Computed values

Formula; Case; Functional; Remark; Segregation energy from its most stable site in bulk Cu, mean per solute atom (negative if bound) [eV]
N at the asymmetric 52.2° grain boundary (3 -4 0)/(2 -11 10) (Σ75) in fcc Cu; lowest arrangement found, 2.09 solute atoms per nm²; r2SCAN; not checked against measurements; -0.79